Ga₃Ba₂Si (space group Fmmm), Si-site Ge (GeSi), 1 in 4 | PBEsol | density of states N(E) averaged over approximately EF ± 0.4 eV: 0.518 states/eV per atom
MgCr6P4 (space group P-6m2), neutral P vacancy (9-fold site), 33-atom cell, from the pure elements | MACE-MPA-0 (machine-learned potential) | formation enthalpy: 2.94 eV
rock-salt ytterbium phosphide | PBEsol | density of states N(E) averaged over approximately EF ± 0.4 eV: 4.873 states/eV per atom
GaMg₃ (space group Pmmn), Ga-site Sn (SnGa), 1 in 8 | HSE06 | substitutional energy: 0.06 eV
Y2Ti2O5S2 (space group I4/mmm) | r2SCAN+rVV10 | mean atomic volume: 14.7 A^3/atom
Al2C (space group P63/mmc), (11-20) surface, 9.3 Å film | r²SCAN | E_vac − E_CBM: 4.09 eV
Th₂S₂SeH₂, Se-site As (AsSe) in a sheet, 1 in 4 | r2SCAN+D4 | IP: 7.13 eV
TiZrBa₂N₄ (space group P4mm), N-site C (CN) (next to 1 Zr), 1 in 16 | mBEEF | max. atomic spin moment ms: 0.330 Bohr magnetons
AlPt₆Sc (space group P4/mmm), neutral Al-on-Sc antisite (AlSc), 32-atom cell, from the pure elements | rev-vdW-DF2 (remark: doubtful: it includes the strain energy of another functional's geometry) | formation enthalpy: 1.69 eV
Sn₃Ge₃Se₄Te₂ (space group Cm), Te-site As (AsTe) (next to 4 Ge and 2 Sn), 1 in 6 | r²SCAN (remark: doubtful) | substitutional energy: 0.53 eV
ZnNiY₂(110) slab (space group Fm-3m), 12.1 Å film | PBEsol | density of states N(E) averaged over approximately EF ± 0.2 eV: 0.692 states/eV per atom
MoNbSe₃Te (space group Pmn2₁), free-standing 2D crystal, 2 layers | r2SCAN+D3(BJ) (remark: doubtful) | vacuum work function: 5.62 eV
K₄H₃F (space group I4/mmm) | PBEsol | hole eff. mass (directional harmonic avg.): 1.152 m0 | Voigt–Reuss–Hill shear modulus: 12.69 GPa | Hill-averaged Young's modulus: 30.88 GPa | elastic stiffness constant C11: 39.29 GPa | elastic stiffness constant C12: 7.84 GPa
MgPt2Pd8 (space group P-1), neutral Pd-on-Pt antisite, 33-atom cell, from the pure elements | r²SCAN | formation enthalpy: 0.06 eV
Ir₇Sc₄Ge₆ (space group Im-3m), Sc-site Ti (TiSc), 1 in 8 | SevenNet-0 (machine-learned potential) | substitutional energy: 0.63 eV
Ca3TaNb3N8 (space group R-3m) | r²SCAN | density of states N(E) averaged over approximately EF ± 0.4 eV: 0.245 states/eV per atom
Ir₂YSi₂ (space group Cmme), Y-site Hf (HfY), 1 in 6 | optB88-vdW | density of states N(E) averaged over approximately EF ± 0.4 eV: 0.447 states/eV per atom
BaSr2Sc2O6 (space group I4/mmm), Bi substituting for Sr, 1 in 6 | r²SCAN (remark: doubtful) | cell spin magnetic moment: 0.125 Bohr magnetons | max. atomic spin moment ms: 0.004 Bohr magnetons
Cr₃N(11-20) slab (space group P6₃22), 9.2 Å film | r²SCAN | vacuum work function: 3.65 eV
Pd₈SbTe₂(100) slab (space group C2/m), 14.2 Å film | r²SCAN | density of states N(E) averaged over approximately EF ± 0.2 eV: 0.410 states/eV per atom
Al₄CuNi₂Co (space group P4mm), neutral Cu vacancy defect (VCu), 32-atom cell | LDA | density of states N(E) averaged over approximately EF ± 0.4 eV: 0.423 states/eV per atom | degree of spin polarisation around EF: 2.42 % | max. atomic spin moment ms: 0.333 Bohr magnetons
AlHg₂KS₄(001) slab (space group I222), 12.7 Å film | HSE06 | average nearest-neighbor distance ⟨dNN⟩: 2.429 Å | z_max − z_min of the slab's atomic positions: 11.96 Å | smallest interatomic separation: 2.270 Å
VSb₃Rh₁₂ (space group Im-3m) | r²SCAN | computed energy band gap: 0.00 eV
Mg2BiN (space group R-3m) | PET-MAD-S 1.6 (machine-learned potential) | elastic stiffness constant C44: 1.56 GPa | Poisson's ratio (Hill): 0.359